{"formula": "HfNi2Al5", "sg": "#139", "case": "ε_biax = -1.5% in the (001) plane", "xc": "r2SCAN", "strain normal to the (001) plane [%]": 1.098}
{"formula": "Sr2Pd3CuBi4", "sg": "#115", "xc": "SevenNet-0 (machine-learned potential)", "formation energy [eV per atom]": -0.53}